When InGaV2O8 (space group P-1) (m/n superlattice, m = 2, n = 2) is calculated with r2SCAN, the cell volume per atom is 10.5 Å3/atom.